When ZnIn2Ga9 (space group P4/mmm, tetragonal) is calculated with r2SCAN, the formation energy is 0.12 eV atom⁻¹.
We ran r2SCAN on KAlO2 (space group Fd-3m, cubic) and found that its energy separation between the two highest valence bands is 0.00 eV.
We ran r2SCAN on Mo2CoB2 (space group Immm) (remark: metallic, and in good metals electrons carry most of the heat) and found that its electronic thermal conductivity from the Wiedemann–Franz law at 300 K is 36 W/m-K, its Pugh's ratio B/G is 1.55, its vl is 8.25 km/s, its shear-wave speed cs is 4.86 km/s, its mean sound velocity vm is 5.39 km/s, its Debye temperature is 741 K and its minimum lattice contribution to the thermal conductivity is 2.1 W/m-K.
We ran r2SCAN shifted to the HSE06 gap + spin-orbit coupling on WMo2Te6 (space group P3m1, trigonal) and found that its calculated E_onset − Eg is 0.27 eV, its direct absorption edge (α = 10 μm⁻¹) is 1.69 eV, its direct-transition absorption coefficient α(589 nm) is 29 per μm and its ideal solar cell efficiency for a 0.5 μm thick absorber with direct absorption only is 24.5 %.
When TlNiInBr6 (space group P312, trigonal) is calculated with r2SCAN+U+rVV10 shifted to the HSE06 gap, the RI at 589 nm (polarization ⊥ c) is 2.09 and the refractive index along the c axis at 589 nm is 2.10.
When GdCrOSe2 (space group C2/m, monoclinic) is calculated with r2SCAN, the partial DOS of Gd 5d states at EF per eV and Gd atom is 0.011, the partial DOS of Gd 4f states at EF per eV and Gd atom is 0.003, the partial DOS of Cr 3d states at EF per eV and Cr atom is 0.15, the partial DOS of O 2p states at EF per eV and O atom is 0.001 and the partial DOS of Se 4p states at EF per eV and Se atom is 0.029.
When FeRhGe (space group P4/nmm) is calculated with r2SCAN, the fractional change in magnetic moment per fractional change in volume is 0.53 and the bulk modulus is 187 GPa.
We ran r2SCAN+rVV10 on C11H8CdClN3S (space group P-1, triclinic) and found that its volume per atom is 11.6 Å3/atom.
We ran r2SCAN on Sc2ZrCo (space group Cmcm) and found that its volume-normalized absorption cross section of a small nanosphere in water (400–700 nm) is 15 μm²/μm³ and its volume-normalized absorption cross section of a small nanosphere in water (700–1350 nm) is 5.2 μm²/μm³.
We ran r2SCAN+U+rVV10 on CsTiVBr6 (space group C2, monoclinic) and found that its shortest Ti–Br bond length is 2.59 Å, its shortest V–Br bond length is 2.63 Å and its shortest Cs–Br bond length is 3.55 Å.
We ran r2SCAN shifted to the HSE06 gap on LiRuF6 (space group R-3, rhombohedral) and found that its long-wavelength refractive index is 1.70, its high-frequency dielectric constant ε∞ is 2.90, its n(589 nm) is 1.74, its optical anisotropy Δn in the long-wavelength limit is 0.007, its birefringence at a wavelength of 589 nm is 0.009 and its Abbe number is 24.
We ran r2SCAN on MgAu6Sb (space group P4/mmm, tetragonal) and found that its reflectance at a wavelength of 450 nm is 61 %, its reflectance at a wavelength of 550 nm is 68 %, its reflectance at a wavelength of 633 nm is 74 % and its reflectance at a wavelength of 650 nm is 75 %.
We ran r2SCAN+rVV10 on RbBeP (space group C2/m) and found that its shortest Be–P bond length is 2.12 Å and its shortest Rb–Be bond length is 3.29 Å.
We ran r2SCAN on Ba2Pd4Sn3 (space group Cmce) and found that its mean atoms-in-molecules (AIM) charge on Ba is 1.20 e, its mean atoms-in-molecules (AIM) charge on Pd is -0.69 e and its mean atoms-in-molecules (AIM) charge on Sn is 0.12 e.
We ran r2SCAN on YNi4Cd (space group F-43m) and found that its net magnetization is 0.10 μ_B/atom.
When HfZr2Co4As4 (space group Pm, monoclinic) is calculated with r2SCAN, the highest spin moment in any atom-centred sphere is 1.45 μ_B.